DFT results

formula & case & functional & remark & result \\
\hline
amorphous Al$_{2}$O$_{3}$ with 7.2 OH per 100 Å² of surface & reaction O-[C4H12NSi]* + WCl5 → O-WCl4* + [C4H12NSi]Cl at a full inhibitor layer of bis(dimethylamino)dimethylsilane (bound by SiMe2(NMe2)2 + H* → SiC4H12N* + C2H7N; 1.8 per nm²), in-plane cell area 1.11 nm² & optB88-vdW//r2SCAN+rVV10 & not checked against measurements; one patch of a glass that a learned potential made; the slab has a lower form & energy of the adsorbed products relative to the separated reactants -1.33 eV; reaction energy to the fully separated products, referenced to the separated reactants -0.59 eV \\
the reaction MoI4* + SiH3* → MoI3* + SiH3I* on Si-terminated tetragonal MoSi2(112) & - & RPBE//rev-vdW-DF2 & this method puts whole depositions too far uphill & ΔE of reaction with adsorbates at infinite separation -0.83 eV \\
pristine Ru(0001) & reaction AlMe2(OiPr) → AlMe(OiPr)* + Me* (AlMe2(OiPr) = isopropoxodimethylaluminium) at a full inhibitor layer of acetic acid (bound by AcOH → C2H3O2* + ½ H2; 7.6 per nm²), less one molecule per cell,, in-plane cell area 1.57 nm² & r2SCAN+rVV10 & not checked against measurements & energy of the adsorbed products relative to the separated reactants -1.84 eV \\
bond scission in adsorbed cyclo[CH$_{2}$CH$_{2}$CHCHCH] yielding CpH(ads) and H(ads) on TiN(100) with a terminating layer of N and Ti & - & rev-vdW-DF2 & not checked against measurements & ΔE of reaction with adsorbates at infinite separation 0.91 eV \\
the reaction Rh(CH2CHCH2)* → Rh* + CH2CHCH2* on Si-terminated MnP-type RhSi(011) (axes b < a < c) & - & RPBE//rev-vdW-DF2 & this method puts whole depositions too far uphill & ΔE of reaction with adsorbates at infinite separation 0.77 eV \\
reaction Ir(cyclo[CCH2CH2CHCHCH2CH2CH])(MeCp)* → Ir(MeCp)* + cyclo[CCH2CH2CHCHCH2CH2CH]* on Ir(211) & - & rev-vdW-DF2 & this method puts whole depositions too far uphill & ΔE of reaction with adsorbates at infinite separation -0.39 eV \\
amorphous SiO2 with 4.1 OH per nm² & reaction O-H* + Hf(NMe2)4 → O-Hf(NMe2)3* + HNMe2 (Hf(NMe2)4 = tetrakis(dimethylamido)hafnium) at a full inhibitor layer of tris(dimethylamino)(methyl)silane (bound by SiMe(NMe2)3 + H* → SiC5H15N2* + C2H7N; 1.4 per nm²), less one molecule per cell,, 1.45 nm² cell & r2SCAN+rVV10 & not checked against measurements; one patch of a glass that a learned potential made; other bonds change too; the slab has a lower form & energy of the adsorbed products relative to the separated reactants -3.06 eV; reaction energy to the fully separated products, referenced to the separated reactants -2.29 eV \\
the reaction CH3CH* → CH3C* + H* on Al-terminated RuAl(100) & - & optB88-vdW//rev-vdW-DF2 & not checked against measurements & ΔE of reaction with adsorbates at infinite separation 0.76 eV \\
chlorine loss from adsorbed SiH$_{2}$Cl$_{2}$ (SiH$_{2}$Cl$_{2}$* → SiH$_{2}$Cl* + Cl*) on the Si-terminated C54-TiSi$_{2}$(111) slab carrying 3.7 preadsorbed N(CH$_{3}$)$_{2}$/nm² & slab cell with a surface area of 1.36 nm² & r2SCAN+rVV10//rev-vdW-DF2 & not checked against measurements; an adsorbed state may be short-lived; it may split as it lands; the layer rearranges into a higher form than its reference, and a lower one may exist & ΔE of reaction with adsorbates at infinite separation 0.06 eV \\
clean Si(001)-(2×1) & reaction H2O(g) → OH* + H* (dissociative adsorption) at neighbouring atoms of two dimers in one row (bare Si and bare Si), in-plane supercell area 2.36 nm² & HSE06-D3(BJ)//r2SCAN+rVV10 & not checked against measurements; the path was followed in a higher electronic state & reaction energy ΔE, separated reactants → product -2.38 eV \\
*AlBrI$_{2}$ → *AlI$_{2}$ + *Br on Al$_{3}$Ti(110) (Al-terminated) & - & r2SCAN+rVV10//rev-vdW-DF2 & this method puts whole depositions too far uphill & ΔE of reaction with adsorbates at infinite separation 0.03 eV \\
fluorinated m-HfO$_{2}$($\bar{1}$11) with 18.3 F/nm² & ligand transfer F* + BBr3 → Br* + BFBr2, which hands Br to a top Hf atom (originally bonded to 5 F and 3 O), 1.31 nm² slab cell & HSE06-D3(BJ)//r2SCAN+rVV10 & not checked against measurements; a surface atom is also pulled from its site; the product has a lower form; the starting site has a lower form; the surface is metastable, as it has a lower form & energy of the separated products relative to the separated reactants 0.04 eV; ΔE$_{des}$ of the gaseous product 0.53 eV \\